{"compound": "COOH* dissociation to CO2* + H* on the (110) face of the γ phase of TiAl, Al-terminated", "method": "r2SCAN+rVV10//rev-vdW-DF2", "remark": "the same calculation in rev-vdW-DF2 missed its lab check; the slab's lower magnetic state isn't used", "activation barrier from the adsorbed reactant [eV]": 0.76}
{"compound": "OH-terminated a-InGaZnO4 (rearranged) after substitution of Br for 1.7 OH per nm²", "system": "reaction OH(surface) + HBr(g) → Br(surface) + H2O(g), 1.16 nm² supercell", "method": "RPBE//r2SCAN+rVV10", "remark": "not checked against measurements; one patch of a glass that a learned potential made", "mean reaction energy (from zero up to this coverage) [eV]": -0.86, "mean reaction energy (from 0.9 per nm² up to this coverage) [eV]": -0.61}
{"compound": "insertion reaction MoO2F2 + SiF2 → MoO2(SiF3)F in the gas phase", "method": "PW6B95-D3(BJ)//ωB97X-D3(BJ)", "remark": "the same calculation in ωB97M-V missed its lab check on transition metals' reaction enthalpies; a species has a lower, rearranged form", "reaction enthalpy at 298 K [kJ/mol]": -153.8}
{"compound": "gaseous Ni(MeCp)F", "system": "name: fluoro(methylcyclopentadienyl)nickel", "method": "ωB97X-D3(BJ)", "zero-point energy [eV]": 3.101}